Calculated properties

According to GGA-PBE, Zr<sub>2</sub>CN (10-10) (space group R-3m) (5.7 Å thin film) has a work function of 3.3 eV.

At the PET-OMat-S (machine-learned potential) level, a neutral vacancy on the Y sublattice (V<sub>Y</sub>) in LaYAlGaO<sub>6</sub> (space group R3) (40-atom cell, chemical potentials of the pure elements) shows a defect formation energy of 11.8 eV.

According to r²SCAN, C substituting for N in BN (space group Fmm2) (under +0.75% of biaxial strain in the (010) plane, 1 in 12) (remark: doubtful: it includes the strain energy of another functional's geometry) has a substitution energy of 4.1 eV.

According to GGA-PBEsol, W<sub>2</sub>MoS<sub>9</sub> (space group Cmmm) has a volume of 27 Å³/atom.

According to r²SCAN, the (11-20) surface plane of millerite (nickel sulphide) (space group R3m) (18.8 Å thin film) has a density of states within about 0.2 eV of the Fermi level of 0.368 states/eV per atom.

According to PBE+D3(BJ), a 2D slab of PbZrS<sub>2</sub>F<sub>2</sub> (space group P4mm) (1L nanosheet) has a computed band gap of 2.0 eV.

At the GGA-PBE level, MoCr<sub>2</sub>Si<sub>6</sub> (001) (space group C222) (19.3 Å thin film) (remark: doubtful) shows a work function of 4.2 eV.

According to GGA-PBEsol, ordered Ta<sub>0.5</sub>Nb<sub>0.5</sub> (010) (space group Cmmm) (9.3 Å thin film) has a mean distance to the nearest neighbour of 2.754 Å, a distance between the film's outermost nuclei of 6.792 Å and a shortest distance between two atoms of 2.748 Å.

At the BLYP level, the (11-20) surface of GeS (space group R3m) (11.3 Å film) (remark: doubtful: it includes the strain energy of another functional's geometry) shows a surface energy of -0.1 J/m2.

Measurements on Ga2O3 (C2/m) find an electron affinity of 4 eV. According to DFT-LDA, alpha-gallium sesquioxide (0001) (space group R-3c) (6.7 Å thin film) has an electron affinity of 4.4 eV.

According to GGA-PBE, Ge substituting for Sn in Cu2ZnSnSe4 (space group I-42m) (1 in 4) has a substitution energy of 0.3 eV.

According to HSE06@PBE, the (11-20) surface of NaSbTe2 (space group P3m1) (15.6 Å film) (remark: doubtful: the cells may differ in a second way, such as a distortion that only some of them made, so their differences needn't come from the stated change) has an electron affinity of 4.0 eV.

At the r²SCAN level, hexagonal trisodium antimonide (0001) (space group P6<sub>3</sub>/mmc) (14.3 Å thin film) shows a surface energy of 0.3 J/m2.

At the GGA-PBEsol level, a S atom occupying a Cl lattice site (S<sub>Cl</sub>) in a sheet of vanadium oxymonochloride (dopant: S, 25%) (remark: doubtful) shows a work function of 5.3 eV.

According to DFT-LDA, a thin film exposing the (10-10) face of PtCuSn<sub>2</sub> (thickness ≈ 11 Å) has a density of states within about 0.2 eV of the Fermi level of 0.467 states/eV per atom.

In the lab, MnS (α, Fm-3m) shows an ordered moment of 5 μB (for Mn, low temperature, neutron diffraction). At the LAK level, MnS (space group R-3m) shows a largest spin moment on one atom of 4.308 μB.